Computed values

When triclinic disodium calcium diphosphate (Na2CaP2O7) in P-1 is calculated with r²SCAN, the bulk modulus K is 50 GPa.

When Y3MgO in Pm-3m is calculated with r²SCAN, the surface energy of the most stable facet and termination is 0.95 J m⁻² and the work function of the most stable termination of the lowest-energy surface is 2.90 eV.

When orthorhombic CoLaGe2 in Cmcm is calculated with r²SCAN, the site magnetic moment (max.) is 1.05 Bohr magnetons, the μ_0M_s is 0.00 T, the absolute value of the spin polarization at E_F is 0.00 % and the lowest energy among non-FM spin configurations, referenced to FM is -33 meV per magnetic atom.

We ran r²SCAN on cubic Be2Ta in Fd-3m and found that its ΔE_f is -0.22 eV per atom.

We ran r2SCAN+rVV10 on orthorhombic SnZnSrSe4 in Ama2 and found that its ΔE_f is -1.10 eV per atom.

We ran r2SCANh on monoclinic Y4GeTe4 in C2/m and found that its cell volume per atom is 31.7 Å^3/atom.

We ran r²SCAN on the cubic InEu3N (111) surface in Pm-3m (remark: perhaps lowered by a distortion) and found that its surface energy per unit area is 0.73 J m⁻².

We ran r²SCAN on tetragonal CrMo2B2 in P4/mbm and found that its cell volume per atom is 10.6 Å^3/atom.